DFT results

[rev-vdW-DF2] SiO2(101) (α-cristobalite, 4.9 single silanols/nm²), band of the O-H stretch of OH bonded to Si (one mode per cell) at the reacting site before the step O-MoOCl3* + NH3 → O-MoOCl2(NH2)* + HCl (earlier: MoOCl4 binds at O-H and loses Cl as HCl), supercell cross-section 1.6 nm²: d_avg of the bonds involved in the stretching mode = 0.973 Å